Simulation summary

With r2SCAN, we obtain for Ba₃Ga₃In₂ in P6₃/mmc a 4s-projected electron count per Ga site in the occupied bands of 1.1, a DOS-weighted average of E − EF over occupied Ga 4s states of -6.42 eV, a 4p-projected electron count per Ga site in the occupied bands of 2.6 and a DOS-weighted average of E − EF over occupied Ga 4p states of -2.69 eV.
Calculations on Au₂In₅Sr in Immm with r2SCAN yield a 5d-projected electron count per Au site in the occupied bands of 9.6, a DOS-weighted average of E − EF over occupied Au 5d states of -5.24 eV, a 5s-projected electron count per In site in the occupied bands of 1.2, a DOS-weighted average of E − EF over occupied In 5s states of -5.64 eV, a 5p-projected electron count per In site in the occupied bands of 2.2 and a DOS-weighted average of E − EF over occupied In 5p states of -3.55 eV.